Simulation summary

Formula & Symmetry & Case & Theory & Remark & Result & experiment \\
\hline
SrPbSnTiO6 & I-4 & +1.5% biaxial strain in the (100) plane, other dimensions held & DFT-PBE & doubtful & conduction-band effective mass 0.57 mₑ & - \\
HfSSe & - & sheet & DFT-PBE & - & E_vac − E_CBM 4.94 eV & - \\
Pb2WO5 & C2/m & - & DFT-PBEsol & - & hole effective mass (harmonic mean over directions) 2.001 mₑ & - \\
anti-Ruddlesden-Popper Sr4Sb2O & I4/mmm & - & DFT-PBE & - & V/N 31.1 Å³/atom & - \\
Sn5Ge5Si6 & Cm & +0.75% biaxial strain in the (001) plane & WC & - & calculated bandgap 0.00 eV & - \\
SrWO4 & I41/amd & - & DFT-PBE & - & bulk elastic modulus 59 GPa & SrWO4 (I41/a): bulk modulus 64 GPa \\
Pb3Ti2SnO9 & Cm & +0.75% biaxial strain in the (001) plane & DFT-PBE & - & V/N 14.8 Å³/atom & - \\
MoSSe & P-6m2 & -0.8% uniaxial strain along [1-100] & CHGNet 0.3.0+D3(BJ) (machine-learned potential) & - & softest optical mode frequency at q = 0 (negative if unstable) 20.39 cm-1 & - \\
FeBr2 & - & ultrathin sheet, +1% biaxial strain in its plane & DFT-PBEsol & - & work function φ 5.16 eV & - \\
CuBiNF & P3m1 & - & DFT (r2SCAN) & - & density ρ 7.501 g/cm³; mean nearest-neighbor separation 2.034 Å; lattice parameter along the a axis 3.380 Å; unit-cell edge length c 6.838 Å; mean distance between the bismuth site and the 4 closest atoms 2.427 Å & - \\
SiC3 & R3m & +1.5% biaxial strain in the (0001) plane & GFN1-xTB (tight binding) & - & V/N 8.5 Å³/atom & - \\
W3MoS8 & Imm2 & - & vdW-DF-cx & doubtful & conduction-band effective mass 0.55 mₑ & - \\
GaAlN2 & Pm & +1.2% biaxial strain in the (010) plane & revPBE+D3(BJ) & - & calculated lowest direct bandgap 2.834 eV & - \\
KHfPBr2 & P-6m2 & - & PW91 & - & bulk elastic modulus 40 GPa & - \\
NdFeAuSi3 & P-6m2 & - & DFT-PBE & - & magnetization M 0.56 μB per atom & - \\
Zn8S7Se & Pm & -1.5% uniaxial strain along [010] & DFT-PBE & - & lattice parameter along the a axis 6.744 Å; unit-cell edge length b 3.814 Å; unit-cell edge length c 12.73 Å; density ρ 4.190 g/cm³; mean nearest-neighbor separation 2.359 Å; distance from sulfur to the closest atom in its first coordination shell 2.338 Å & - \\